1. CuBaP [P6₃/mmc, no. 194], (112̄0) face, 4.1 Å thick: GGA-PBE valence band maximum below the vacuum level 2.41 eV
2. BiPO4 [Cmcm], (001) surface, 10.8 Å film: r²SCAN valence band maximum below the vacuum level 7.53 eV
3. zinc-blende MgSe, (110) face, 10.5 Å thick: PBE+D3(BJ)+SOC valence band maximum below the vacuum level 6.12 eV
4. In₃PAs₂ [P3m1, no. 156], (112̄0) face, 8.5 Å thick: HSE valence band maximum below the vacuum level 5.42 eV